DFT results

* TaO (Pm-3m), (110) surface, 12.8 Å film: r²SCAN D(E) averaged from about 0.2 eV below to about 0.2 eV above EF 0.440 states/eV per atom
* cubic AgGaMgPt(110) slab (F-43m, #216), 11.1 Å thick layer: BLYP D(E) averaged from about 0.2 eV below to about 0.2 eV above EF 0.337 states/eV per atom
* hexagonal Ru3Ta(0001) slab (P63/mmc, #194), 8.7 Å thick layer: v2-sregTM (remark: doubtful) D(E) averaged from about 0.2 eV below to about 0.2 eV above EF 0.963 states/eV per atom
* tetragonal Sc3Se(110) slab (I-4, #82), 7.8 Å thick layer: GGA-PBEsol D(E) averaged from about 0.2 eV below to about 0.2 eV above EF 1.358 states/eV per atom
* trigonal In2OTi6(10-10) slab (P-3m1, #164), 20.3 Å thick layer: r²SCAN D(E) averaged from about 0.2 eV below to about 0.2 eV above EF 1.037 states/eV per atom
* hexagonal Ga3Ni2RhZr3(10-10) slab (P-62m, #189), 6.0 Å thick layer: HSE D(E) averaged from about 0.2 eV below to about 0.2 eV above EF 0.762 states/eV per atom
* orthorhombic BiGePt2(010) slab (Pbcm, #57), 7.3 Å thick layer: r²SCAN D(E) averaged from about 0.2 eV below to about 0.2 eV above EF 0.334 states/eV per atom
* YFe2GeP (I4mm), (100) surface, 5.8 Å film: HSE D(E) averaged from about 0.2 eV below to about 0.2 eV above EF 0.324 states/eV per atom, spin polarisation in the vicinity of the Fermi level 27.15 %, largest single-site spin moment (m_max) 2.811 μB
* hexagonal AlAuC2Nb4 (P-6m2, #187): BEEF-vdW D(E) averaged from about 0.2 eV below to about 0.2 eV above EF 0.395 states/eV per atom
* BaZn2AlGe (I4mm), (100) surface, 11.1 Å film: HSE D(E) averaged from about 0.2 eV below to about 0.2 eV above EF 0.268 states/eV per atom
* hexagonal Mg3Pd2RhY3(10-10) slab (P-62m, #189), 6.3 Å thick layer: optPBE-vdW (remark: doubtful) D(E) averaged from about 0.2 eV below to about 0.2 eV above EF 0.685 states/eV per atom
* monoclinic Pt2SSe5Ta (Cm, #8), two-dimensional structure, 1 layer thick: SG4 D(E) averaged from about 0.2 eV below to about 0.2 eV above EF 0.470 states/eV per atom
* tetragonal In3Zn2(100) slab (P4/mbm, #127), 3.6 Å thick layer: vdW-DF3-opt2 (remark: doubtful) D(E) averaged from about 0.2 eV below to about 0.2 eV above EF 0.687 states/eV per atom
* Pd2Ge (I4/mmm): r²SCAN D(E) averaged from about 0.2 eV below to about 0.2 eV above EF 0.315 states/eV per atom, mean magnitude of the group velocity on the Fermi surface 8.877 10⁵ m/s
* tetragonal CuZn8(100) slab (I4/mmm, #139), 8.0 Å thick layer: GGA-PBEsol (remark: doubtful) D(E) averaged from about 0.2 eV below to about 0.2 eV above EF 0.399 states/eV per atom
* orthorhombic Al3Nb2Ru6Ti(001) slab (Immm, #71), 19.4 Å thick layer: HSE12s D(E) averaged from about 0.2 eV below to about 0.2 eV above EF 0.267 states/eV per atom
* orthorhombic Al2MgPdPt2Zr3(010) slab (Amm2, #38), 12.4 Å thick layer: GGA-PBEsol D(E) averaged from about 0.2 eV below to about 0.2 eV above EF 0.762 states/eV per atom
* monoclinic CaMg3Zn (P21/m, #11): OFR2 D(E) averaged from about 0.2 eV below to about 0.2 eV above EF 0.507 states/eV per atom
* YbSn3 (Pm-3m), (111) surface, 8.0 Å film: r²SCAN D(E) averaged from about 0.2 eV below to about 0.2 eV above EF 0.546 states/eV per atom
* hexagonal AlAuHf(10-10) slab (P-62m, #189), 17.5 Å thick layer: r2SCAN+D3(BJ)-ATM D(E) averaged from about 0.2 eV below to about 0.2 eV above EF 0.468 states/eV per atom
* tetragonal NiPt2Zn(100) slab (I4/mmm, #139), 7.8 Å thick layer: AM05 D(E) averaged from about 0.2 eV below to about 0.2 eV above EF 1.083 states/eV per atom, spin polarisation in the vicinity of the Fermi level -42.69 %, largest single-site spin moment (m_max) 0.675 μB
* rhombohedral Ag3GeMg4(11-20) slab (R-3m, #166), 9.3 Å thick layer: r²SCAN D(E) averaged from about 0.2 eV below to about 0.2 eV above EF 0.307 states/eV per atom
* Ru3Pt5 (P4/mmm), (110) surface, 3.8 Å film: GGA-PBEsol (remark: doubtful) D(E) averaged from about 0.2 eV below to about 0.2 eV above EF 1.355 states/eV per atom
* monoclinic MoPtSe6V (Cm, #8), two-dimensional structure, 1 layer thick: rVV10 D(E) averaged from about 0.2 eV below to about 0.2 eV above EF 0.498 states/eV per atom
* Pt2ZnGa2 (P4/mbm), (100) surface, 3.5 Å film: vdW-DF-C09 D(E) averaged from about 0.2 eV below to about 0.2 eV above EF 0.644 states/eV per atom
* Ta5W (P4/mmm): HSE D(E) averaged from about 0.2 eV below to about 0.2 eV above EF 0.886 states/eV per atom
* FrVTe2 (C2/c), (001) surface, 11.3 Å film: v2-sregTM (remark: doubtful: the cell's symmetry or starting geometry may have kept it from a lower structure) D(E) averaged from about 0.2 eV below to about 0.2 eV above EF 0.374 states/eV per atom, spin polarisation in the vicinity of the Fermi level 99.97 %
* TiPtNiZn (I-4m2), (100) surface, 7.6 Å film: WC D(E) averaged from about 0.2 eV below to about 0.2 eV above EF 0.783 states/eV per atom
* orthorhombic AgCeSi2(001) slab (Cmcm, #63), 8.3 Å thick layer: vdW-DF2 D(E) averaged from about 0.2 eV below to about 0.2 eV above EF 1.667 states/eV per atom, spin polarisation in the vicinity of the Fermi level 61.52 %, largest single-site spin moment (m_max) 0.855 μB
* orthorhombic NiSi(001) slab (Pnma, #62), 8.3 Å thick layer: GGA-PBEsol D(E) averaged from about 0.2 eV below to about 0.2 eV above EF 0.455 states/eV per atom
* Mg2Zn3Ga4 (Fmmm), (110) surface, 4.4 Å film: r²SCAN (remark: doubtful: the cells may differ in a second way, such as a distortion that only some of them made, so their differences needn't come from the stated change) D(E) averaged from about 0.2 eV below to about 0.2 eV above EF 0.260 states/eV per atom
* Ta5Rh (Cmmm), (010) surface, 6.8 Å film: HSE D(E) averaged from about 0.2 eV below to about 0.2 eV above EF 0.782 states/eV per atom